Calculated properties

tetragonal TiW4 (I4/m, tetragonal), (110) surface plane, film 5.0 angstroms in thickness
functional: DFT (PBEsol)
DOS near E_F (about ±0.2 eV): 0.929 states/eV per atom

HfNb2Si2 (P4/mbm), (100) surface, 6.8 Å film
functional: vdW-DF-C09
DOS near E_F (about ±0.2 eV): 1.073 states/eV per atom

trigonal Mg3IrCu2 (P-3m1, trigonal), (10-10) surface plane, film 7.6 angstroms in thickness
functional: DFT (PBEsol)
remark: doubtful
DOS near E_F (about ±0.2 eV): 0.353 states/eV per atom

Zr2Ru3PdSi3 (Amm2), (110) surface, 7.1 Å film
functional: DFT (PBEsol)
DOS near E_F (about ±0.2 eV): 0.672 states/eV per atom

tetragonal Y5Bi4Te (I4/m, tetragonal), (100) surface plane, film 9.8 angstroms in thickness
functional: r2SCAN meta-GGA
remark: doubtful
DOS near E_F (about ±0.2 eV): 0.349 states/eV per atom

tetragonal NbIr2Cu (I4/mmm, tetragonal)
functional: HSE06 hybrid DFT
DOS near E_F (about ±0.2 eV): 0.375 states/eV per atom
average electron speed at the Fermi level: 6.998 10⁵ m/s

CaMgZn2Al (I-4m2), (100) surface, 10.5 Å film
functional: MVS
DOS near E_F (about ±0.2 eV): 0.501 states/eV per atom

hexagonal Mg2Ga (P-62m, hexagonal), (10-10) surface plane, film 14.0 angstroms in thickness
functional: DFT (PBEsol)
DOS near E_F (about ±0.2 eV): 0.396 states/eV per atom